First-principles data

[DFT-HSE06] α-GaN, Mg substitutional on Ga complexed with a Fe substitutional on Ga, charge 0, spin 2, about Cs symmetry, nucleus: Ga with 4 N at 1.91 to 1.98 Å, 3.21 Å from the atom with the most spin, mean of 2 alike (remark: the isotropic part lacks core polarization): ⁶⁹Ga isotropic hyperfine coupling = 10.2 MHz, anisotropic part (A∥ − a_iso)/2 of the ⁶⁹Ga hyperfine interaction = 1.09 MHz